{"formula": "Ge2Ir6Si", "sg": "P-62m", "case": "constrained to the Ni6Ge2Si lattice", "xc": "DFT-PBEsol", "density of states within about 0.2 eV of the Fermi level [states/eV per atom]": 0.950, "elastic constant C11 [GPa]": 718.5, "elastic constant C12 [GPa]": 686.4, "elastic constant C13 [GPa]": 878.6, "elastic constant C33 [GPa]": 232.6, "elastic constant C44 [GPa]": 242.1}
{"formula": "B1 yttrium monosulfide", "xc": "DFT-PBEsol", "density of states within about 0.2 eV of the Fermi level [states/eV per atom]": 0.440, "mean Fermi velocity [10⁵ m/s]": 8.951}
{"formula": "CPb2Sn", "sg": "Ama2", "xc": "LAK", "density of states within about 0.2 eV of the Fermi level [states/eV per atom]": 0.280}
{"formula": "B3Zr2", "sg": "Cmcm", "case": "under uniaxial strain of +1% in the [001] direction", "xc": "HISS", "density of states within about 0.2 eV of the Fermi level [states/eV per atom]": 0.213, "energy relative to the unstrained cell [meV/atom]": 1.869, "uniaxial stress, positive in tension [GPa]": 5.320}